First-principles data

ZrNH [F-43m] by DFT-r2SCAN -> formation energy -1.33 eV per atom
Bi2TeSe2 [C2/m] by r2SCAN+rVV10 (remark: doubtful: it includes the strain energy of another functional's geometry) -> formation energy -0.38 eV per atom [measured: Bi2TeSe2 (R-3m): formation enthalpy = -128 kJ/mol]
Fr2Cu2TiTe4 [C222] by r2SCAN+D3(BJ) -> formation energy -0.81 eV per atom
ordered Fe5Si0.5Ge0.5 [C2/m] by N12 -> formation energy -0.24 eV per atom
TaAgPtZn [I-4m2] by DFT-HSE06 (remark: doubtful: it relaxed to a cell whose proportions differ from the given one's by over 8%) -> formation energy -0.21 eV per atom
Sc2S2Se [Immm] by DFT-HSE06 -> formation energy -2.09 eV per atom
Ga2AlAs3 [Cmc21] by PET-OMAD-S+D3(BJ) (machine-learned potential) -> formation energy -0.29 eV per atom
Hf2ZrTaN4 [P3m1] by mBEEF -> formation energy -1.60 eV per atom
Pb2FeNbO6 [Fm-3m] by DFT-HSE06 (remark: not the ground state) -> formation energy -1.81 eV per atom
BaMg4Ge3 [P4/mmm] by PET-OMAD-S (machine-learned potential) -> formation energy -0.42 eV per atom
KInH2 [Cmcm] by DFT (LDA) -> formation energy -0.31 eV per atom
Cd4Hg2STe5 [P3m1] by DFT-PBEsol -> formation energy -0.30 eV per atom
Sn4SSe2Te [Cmmm] by DFT-r2SCAN -> formation energy -0.36 eV per atom
ZrPtS3Te [P3m1] by SCAN (remark: doubtful: it includes the strain energy of another functional's geometry) -> formation energy -0.93 eV per atom
Ba2PbSiSe6 [C2] by LAK -> formation energy -1.10 eV per atom
NbMo2 [P4/nmm] by PET-MAD-S 1.6 (machine-learned potential) -> formation energy -0.04 eV per atom
Y2Zr2Zn3Cd [I4mm] by PET-MAD-S 1.6 (machine-learned potential) -> formation energy -0.28 eV per atom
ZrHf2O6 [Cm] by MACE-MPA-0 (machine-learned potential) -> formation energy -3.54 eV per atom
CsKHgSe2 [I-4m2] by PET-OMat-S+D3(BJ) (machine-learned potential) -> formation energy -0.73 eV per atom
Y3CoAl3Si2 [P-62m] by DFT-PBEsol -> formation energy -0.76 eV per atom
InZn2 [I4/mmm] by r2SCAN+SOC -> formation energy 0.12 eV per atom
ScNbO4 [C2/m] by DFT (LDA) -> formation energy -3.47 eV per atom
TaGeAs [P3212] by DFT-HSE06 -> formation energy -0.21 eV per atom
Mo2Ge [P-3m1] by DFT-r2SCAN -> formation energy 0.16 eV per atom
LaAgCdSb2 [P3m1] by PET-OMat-S (machine-learned potential) -> formation energy -0.53 eV per atom
In4AlGaN4Sb2 [P1] by DFT-PBEsol -> formation energy -0.07 eV per atom
CsLaSeTe [R3m] by r2SCAN+D3(BJ)-ATM+SOC -> formation energy -1.92 eV per atom
Sr2Ga2Al2Te5S3 [P1] by PET-MAD-S 1.6 (machine-learned potential) -> formation energy -1.15 eV per atom
HfNbVN3 [P312] by DFT (LDA) (remark: doubtful: it includes the strain energy of another functional's geometry) -> formation energy -1.69 eV per atom
Zr6CuGa [Pm-3] by DFT-PBEsol -> formation energy -0.20 eV per atom
Sc2HfTe4 [Cmmm] by DFT-PBEsol -> formation energy -1.07 eV per atom
Rh3Zn [P4/mmm] by r2SCAN+SOC -> formation energy -0.16 eV per atom